Task: estimate the DFT-PBEsol result for a single Ru adatom on Co(1 ML, pseudomorphic)/Rh(111) (remark: it's partly embedded in the top layer; functionals disagree on its spin; the added element's arrangement is assumed).
Answer: minimum adatom–Co distance in the ground-state adsorption geometry 2.22 Å, adatom z coordinate at its ground-state site, with the clean surface's topmost atom at z = 0 0.65 Å, Bader charge at the preferred adsorption site -0.10 e and size of the adatom's Hirshfeld spin moment at its lowest-energy binding site 0.29 μB

Task: estimate the RPBE result for a single Cu adatom on the Co(0001) surface whose outermost layer is one-quarter Ru (remark: the added element's arrangement is assumed).
Answer: shortest interatomic distance to Co at the top of the lowest hopping barrier 2.37 Å, transition-state height above the clean surface's topmost atom, for the lowest-barrier hop 1.97 Å, net Bader charge at the saddle point of the lowest-energy hopping path 0.07 e and abs(ms) of the adatom from Hirshfeld partitioning, saddle point of the lowest-barrier hop 0.08 μB

Q: What does DFT-PBEsol give for a single Cu adatom on the Ta(110) surface whose outermost layer is one-quarter Co (remark: the added element's arrangement is assumed)?
A: The minimum adatom–Co distance in the ground-state adsorption geometry is 2.35 Å, the adatom z coordinate at its ground-state site, with the clean surface's topmost atom at z = 0 is 1.54 Å, the Bader charge at the preferred adsorption site is -0.38 e and the size of the adatom's Hirshfeld spin moment at its lowest-energy binding site is 0.00 μB.

Q: What does DFT-PBEsol give for a single Mo adatom on the W(110) surface whose outermost layer is one-quarter Co (remark: the added element's arrangement is assumed)?
A: The minimum adatom–Co distance in the ground-state adsorption geometry is 2.27 Å, the adatom z coordinate at its ground-state site, with the clean surface's topmost atom at z = 0 is 1.48 Å, the Bader charge at the preferred adsorption site is 0.02 e and the size of the adatom's Hirshfeld spin moment at its lowest-energy binding site is 0.02 μB.

Q: What does DFT-PBEsol give for a single Mo adatom on Co(1 ML, pseudomorphic)/Ru(0001) (remark: the added element's arrangement is assumed)?
A: The shortest interatomic distance to Co at the top of the lowest hopping barrier is 2.11 Å, the transition-state height above the clean surface's topmost atom, for the lowest-barrier hop is 1.21 Å, the net Bader charge at the saddle point of the lowest-energy hopping path is 0.39 e and the abs(ms) of the adatom from Hirshfeld partitioning, saddle point of the lowest-barrier hop is 0.52 μB.

Q: What does r²SCAN+rVV10 give for a single Ir adatom on bare CoSi2(111), ending in a Si-Co-Si trilayer?
A: The shortest interatomic distance to Co at the top of the lowest hopping barrier is 2.32 Å, the transition-state height above the clean surface's topmost atom, for the lowest-barrier hop is 1.39 Å, the net Bader charge at the saddle point of the lowest-energy hopping path is -1.01 e and the abs(ms) of the adatom from Hirshfeld partitioning, saddle point of the lowest-barrier hop is 0.65 μB.

Task: estimate the DFT-PBEsol result for a single Cu adatom on Co_1ML/Cu(111) (pseudomorphic) (remark: the added element's arrangement is assumed).
Answer: shortest interatomic distance to Co at the top of the lowest hopping barrier 2.29 Å, transition-state height above the clean surface's topmost atom, for the lowest-barrier hop 1.77 Å, net Bader charge at the saddle point of the lowest-energy hopping path 0.02 e and abs(ms) of the adatom from Hirshfeld partitioning, saddle point of the lowest-barrier hop 0.11 μB